Computed values

* ScVSi4 (F222), (110) surface, 8.4 Å film: PBE electronic density of states near the Fermi level (within about 0.2 eV) 0.731 states/eV per atom
* Zr2VCoH6 (Amm2), (010) surface, 3.6 Å film: r2SCAN electronic density of states near the Fermi level (within about 0.2 eV) 0.365 states/eV per atom, spin polarization around the Fermi energy 1.30 %, largest local magnetic moment (spin contribution) 1.193 μ_B
* (001) rock-salt titanium monocarbide surface (Fm-3m), thickness t = 17.2 Å: PBEsol electronic density of states near the Fermi level (within about 0.2 eV) 0.141 states/eV per atom
* Co2NiSi6 (Immm): PW91 electronic density of states near the Fermi level (within about 0.2 eV) 0.222 states/eV per atom
* ZrPtS2Te2 (Pm), 2D form, 2 monolayers: LDA electronic density of states near the Fermi level (within about 0.2 eV) 0.281 states/eV per atom
* tantalum monocarbide (TaC), slab cut parallel to the (001) plane, film thickness ~11 Å: PBE electronic density of states near the Fermi level (within about 0.2 eV) 0.348 states/eV per atom
* Cu2CdSn (P-6m2): PBE electronic density of states near the Fermi level (within about 0.2 eV) 0.469 states/eV per atom, mean magnitude of the group velocity on the Fermi surface 9.458 10⁵ m/s
* molybdenum (Mo), slab cut parallel to the (110) plane, ca. 9 Å thick, outermost molybdenum exchanged for tungsten: PBEsol electronic density of states near the Fermi level (within about 0.2 eV) 0.775 states/eV per atom
* (001) HfMoSi surface (Pnma), thickness t = 4.1 Å: PBEsol electronic density of states near the Fermi level (within about 0.2 eV) 0.898 states/eV per atom
* Hf2Pd (I4/mmm): PBE electronic density of states near the Fermi level (within about 0.2 eV) 0.604 states/eV per atom, mean magnitude of the group velocity on the Fermi surface 4.757 10⁵ m/s
* (100) VNbSe4 surface (Cmmm), thickness t = 13.0 Å: PBEsol electronic density of states near the Fermi level (within about 0.2 eV) 0.737 states/eV per atom, spin polarization around the Fermi energy 7.77 %, largest local magnetic moment (spin contribution) 0.786 μ_B
* (010) gallium-I surface, thickness t = 7.7 Å: PBE+rVV10L (remark: doubtful) electronic density of states near the Fermi level (within about 0.2 eV) 0.441 states/eV per atom
* Ti2S2Se (P-3m1), sheet, 2 layers: PBE+D3(BJ) (remark: doubtful) electronic density of states near the Fermi level (within about 0.2 eV) 0.677 states/eV per atom
* (100) Ni2GeSi surface (Pmn21), thickness t = 3.4 Å: PBE electronic density of states near the Fermi level (within about 0.2 eV) 0.690 states/eV per atom
* HfTaSe4 (C2/m), sheet, 4 layers: optB88-vdW electronic density of states near the Fermi level (within about 0.2 eV) 0.384 states/eV per atom
* (10-10) PdAuSn2 surface (P-3m1), thickness t = 7.3 Å: r2SCAN (remark: doubtful: the k-mesh, or the interpolation on it, may be too coarse) electronic density of states near the Fermi level (within about 0.2 eV) 0.409 states/eV per atom